Computed values

According to r²SCAN, Ag at an Zr site in a-Ni50Zr50 (averaged over sites) (remark: not checked against measurements; a learned potential made the glass; only 2 sites gave a value) has a ΔE_sub, reference: bulk Ag, bulk Zr of 0.53 eV. At the RPBE ΔSCF on r2SCAN+rVV10 geometries level, a C atom (bonded to 3 H and C) of intact adsorbed EtOH on clean Pd(111) (at a coverage of 0.95/nm²) (remark: not checked against measurements) shows a core-level C 1s binding-energy shift (relative to C bonded to 3 H and C in gaseous EtOH, after adding the adsorbate-free surface's work function) of -1.34 eV. According to optB88-vdW//rev-vdW-DF2, the reaction Ru(tmm)(CO)3* → Ru(tmm)(CO)2* + CO* on Ru(10-15) precovered with 2.4 tmm per nm² (1.69 nm² cell, tmm: trimethylenemethane) (remark: the same calculation in rev-vdW-DF2 missed its lab check on clean surfaces' barriers; the clean surface's value is doubtful) has a change in apparent activation energy relative to the clean surface, both measured from the gas phase of 1.49 eV. According to LAK on r2SCAN geometries, an In atom (neighbours O at 2.07, 2.09, 2.11, 2.13 and 2.36 Å; nearest metal In at 3.26 Å; 1.96 Å from the defect) at an O vacancy with one H 3.2 Å away (charge 0; as H on metal; the missing O was bonded to 4 In; the metals nearest to the vacant site are In at 1.9 Å, In at 2.0 Å, In at 2.4 Å, In at 3.8 Å and In at 3.8 Å) in amorphous In-Ga-O with In:Ga = 3:1 (remark: a learned potential made the glass; it may ionize in a larger cell; this form is never the stable one in HSE06) has a s-channel spin population in the atom's projector augmented-wave sphere of 0.014 electrons, an α minus β p-electron population in the atom's PAW sphere of 0.012 electrons and a d spin density integrated over the atom's PAW sphere of 0.007 electrons. At the GGA-PBEsol level, grain-boundary diffusion of O along the (10-11)[1-210] symmetric tilt boundary of hcp Ti (remark: the same calculation in r2SCAN missed its lab check) shows an interstitial O Em ∥ [1-210] of 1.89 eV and an interstitial O Em ∥ [10-1-2] of 2.08 eV. At the DD-PBE0 on HSE06 geometries level, an interstitial Ta atom (Ta(i)) in corundum (Al2O3) (charge 0, spin 1/2, about C1 symmetry, nucleus: Al with 5 O at 1.78 to 2.06 Å, 2.31 Å from the atom with the most spin) (remark: the isotropic part lacks core polarization) shows a ²⁷Al isotropic hyperfine coupling constant of -18.4 MHz and a ²⁷Al dipolar hyperfine coupling b (A∥ = a_iso + 2b) of 0.92 MHz. According to r2SCAN+rVV10, a Ta atom (in Cl4Ta; bonded to 4 Cl, and to O and F of the surface) of reacted TaCl5 (split into Cl4Ta (on F, O and Zn) and Cl (on Zn)) on fluorinated wurtzite ZnO(10-10) with 11.9 F per nm² (at a coverage of 0.75/nm²) (remark: the surface is metastable, as it has a lower form; other products may be lower) has a shortest Ta-Cl bond distance of 2.27 angstrom, a maximum bond distance r_max(Ta–Cl) of 2.59 angstrom, a length of the Ta-O bond to the substrate of 1.87 angstrom, a length of the Ta-F bond to the substrate of 1.96 angstrom and a perpendicular height above the outermost heavy atom of the adsorbate-free substrate of 0.2 angstrom. According to rev-vdW-DF2, the reaction SiH4* → SiH3* + H* on Si-terminated tetragonal MoSi2(112) precovered with 6.5 Br per nm² (1.24 nm² cell) (remark: the layer has a lower arrangement that the search missed; the surface itself rearranges; the layer rearranges into a higher form than its reference, and a lower one may exist) has a Si-H separation at the saddle point for the dissociating bond of 1.69 angstrom, a transition-state imaginary-mode wavenumber with immobile slab atoms, sign dropped of 125 cm-1, a net adsorbate charge at the transition state from Bader analysis of -0.04 e and a zero-point energy correction to the forward activation energy of -0.03 eV. At the transition-state theory on PBEsol with r2SCAN+rVV10's prefactor level, Mn/Ir(100), single adatom at a close-packed step (remark: the same calculation in r2SCAN+rVV10 missed its lab check on barriers) shows a step-edge diffusion hop rate per path along the lower side of the step at 25 °C of 49 s⁻¹, a step-edge diffusion hop rate per path along the lower side of the step at 100 °C of 7800 s⁻¹, a step-edge diffusion hop rate per path along the lower side of the step at 250 °C of 2.5e+06 s⁻¹ and a step-edge diffusion hop rate per path along the lower side of the step at 400 °C of 6.3e+07 s⁻¹. At the r²SCAN level, an O atom (bonded to 1 In, 2 Ga and 1 Zn; to 2 Ga and 1 Zn without the defect; 2.47 Å from the defect) at an O vacancy with one H 2.2 Å away (charge -1; as H on metal; the missing O was bonded to 1 Ga and 2 Zn; the metals nearest to the vacant site are Zn at 1.6 Å, Ga at 1.7 Å, Zn at 1.7 Å, Zn at 2.7 Å and Zn at 3.3 Å) in amorphous InGaZnO4 (remark: such values missed their lab check; a learned potential made the glass; it may ionize in a larger cell; metals trap two of the electrons, and in HSE06 such forms are almost never as stable as charge +1) shows a ¹⁷O quadrupolar coupling constant C_Q of 4.38 MHz and a η (EFG) of 0.58. According to r2SCAN+rVV10, the Nb(110) surface carrying 19.6 adsorbed sulfur atoms per nm², with no termination before adsorption (0.92 nm² surface cell) (remark: a rebuilt layer, which a real surface needn't reach) has a q_S from Bader charge analysis, averaged over added S with 5 Nb in the first coordination shell of -1.14 e and a r(S-Nb), average bond length for added S atoms bonded to 5 Nb of 2.569 angstrom. At the r2SCAN+rVV10 level, a 5-atom Re cluster on Ag(111) (remark: this method missed its lab check; reactions weren't searched for, so a lower one may exist) shows an energy of the configuration with broken surface bonds relative to the lowest-energy intact one of -0.59 eV. According to r2SCAN+rVV10, the etch step (*O)3SiF + HF(g) + H2O(g) → (*O)2SiF2 + *OH + H2O(g) (HF breaking the Si-O back bond, with H2O as the proton's relay) on α-cristobalite SiO2(101) with 4.9 NH2 per nm² (1.63 nm² cell) (remark: the surface is metastable, as it has a lower form) has a HOMO level of the slab before the etch step (E_vac = 0) of -5.86 eV, a LUMO level of the slab before the etch step (E_vac = 0) of -0.60 eV, a highest occupied energy level of the slab relative to vacuum after the reaction step and removal of any gaseous product of -6.06 eV and a lowest unoccupied eigenvalue of the reacted slab, referenced to the vacuum level, with no gas-phase products present of -0.74 eV. According to HSE, a missing O atom near the SiO2-on-4H-SiC interface on the polar faces (model 3) (d = 0.8 Å into a-SiO2 from interface 1, 4H-SiC(0001) Si face / a-SiO2, 2 Si nearest neighbors) (remark: one site in one model; the carrier is trapped on other atoms nearby; this method missed its lab check) has an isotropic part of the 29Si hyperfine tensor at the atom with the largest spin, charge state -1 of -479.9 MHz. At the r²SCAN level, an In atom (bonded to 6 O; 2.48 Å from the defect) at interstitial H (charge +1; as a hydroxyl; nearest metals Zn at 2.4 Å, In at 2.5 Å, In at 2.6 Å, In at 2.7 Å and Zn at 2.8 Å) in amorphous In-Zn-O with In:Zn = 2:1 (remark: such values missed their lab check, which had only other elements; a learned potential made the glass) shows a C_Q(¹¹⁵In) of -264 MHz and a η (EFG) of 0.13. According to TASK, substitutional S on an As site near the Al2O3/In0.5Ga0.5As(001) interface with As-terminated In0.5Ga0.5As (at a depth of 4.0 Å in In0.5Ga0.5As, measured from interface 1 between its upper As-terminated (001) face and Al2O3) (remark: one site in one model; one charge is only metastable; the same calculation in HSE06 missed its lab check) has an ε(+1/0) − E_VBM, In0.5Ga0.5As of 0.99 eV, an ε(+1/-1) − E_VBM, In0.5Ga0.5As of 0.99 eV and an ε(0/-1) − E_VBM, In0.5Ga0.5As of 1.00 eV. At the B2GP-PLYP-D3(BJ)//ωB97X-D3(BJ) level, the gas-phase ion-pair formation e⁻ + GeF(hmds) → GeF⁻ + hmds⁺ (rearranged) + e⁻ (hmds: bis(trimethylsilyl)amido) (remark: not checked against measurements) shows a thermochemical threshold at 0 K of 8.82 eV. At the RPBE//rev-vdW-DF2 level, SiH2I2 adsorbed on Co/Si-terminated CoSi(100) precovered with 3.2 Me-amd per nm² (1.56 nm² cell, Me-amd: N,N'-dimethylacetamidinate) (remark: the same calculation in rev-vdW-DF2 missed its lab check on clean surfaces; it may split as it lands; the layer has a lower arrangement that the search missed) shows an adsorption energy E_ads (negative = bound) of 0.32 eV. At the r2SCAN+rVV10 level, a Cl atom (in Cl3Si; bonded to Si; one of 3 alike) of the adsorbed product of the step SiCl4 → SiCl3* + Cl* on clean Al(111) (at a coverage of 0.91/nm²) (remark: the product may have lower forms) shows an interatomic distance between bonded Cl and Si atoms of 2.08 angstrom and a perpendicular height above the outermost heavy atom of the adsorbate-free substrate of 3.4 angstrom. At the PBE0-D3(BJ)//ωB97X-D3(BJ) level, the gas-phase ligand exchange WH2Cp2 + SiH3N(CH3)2 → WH(N(CH3)2)Cp2 + SiH4 (remark: not checked against measurements; part of the path wasn't followed, so the barrier may be higher) shows an enthalpy of activation at 298 K (singlet pathway, from separated reactants) of 224.5 kJ mol⁻¹. According to RPBE//r2SCAN+rVV10, the reaction Zr(NMe2)4 → Zr(NMe2)3* + NMe2* (dissociative adsorption) on bare monoclinic ZrO2(-111) (1.33 nm² supercell) (remark: not checked against measurements; other bonds change too) has a reaction energy ΔE (separated reactants → product) of 0.40 eV. According to PBEsol ΔSCF on r2SCAN geometries, the Zr–F complex (Zr(Sc)–F(O)) in cubic Sc2O3 (charge -2, on the Sc site with 6 O at 2.08 to 2.16 Å, atom: F with 3 Sc at 2.15 to 2.28 Å, 1 Zr at 2.62 Å and 4 O at 2.68 to 2.77 Å, part of the defect) (remark: such values missed their lab check, which had only other elements) has a F 1s core-level shift with respect to F_O in the +1 charge state of -1.28 eV. At the r2SCAN+rVV10 level, the band of the bend of CH bonded to two C and two Mo (the 7th highest in wavenumber of 7 such; 3 modes per cell) at the reacting site before the step C5H5* → C5H4* + H* (earlier: Cp is adsorbed alone) on clean Mo(110) (cell area 1.1 nm²) (remark: such values missed their lab check in r2SCAN+rVV10) shows a harmonic wave number of the lowest-energy mode in the band of 755 cm-1 and a highest harmonic normal-mode frequency within the band of 791 cm-1. At the PBE0-D3(BJ) on r2SCAN+rVV10 geometries level, the reaction Se-Se + HF → Se-F + H-Se of one molecule with one Se-Se bond in glassy As2Se3 (at one 2.35 Å bond picked for a low transition state, for a low product and as typical, with the attacked Se bonded to 1 Se and 1 As, and the leaving Se to 1 Se and 1 As at an angle of 101° to the bond) (remark: not checked against measurements; a learned potential made the glass) shows a ΔE(free molecule + empty glass → pre-reaction complex) of -0.22 eV.